Calculated properties

Within HSE06, a neutral In-on-As antisite (In_As) (next to 1 Al and 3 In) in ordered In₀.₈₇₅Al₀.₁₂₅P₀.₅As₀.₅ (Cmm2, orthorhombic) (32-atom cell) is found to have a calculated energy separation between the highest filled and lowest empty states of 0.000 eV.
Within HSE06, neutral O at an interstitial site (Oᵢ) in SrAg₉Zn₃ (C2/m, monoclinic) (26-atom cell, from the pure elements) (remark: doubtful: it includes the strain energy of another functional's geometry) is found to have a ΔE_f of -1.4 eV.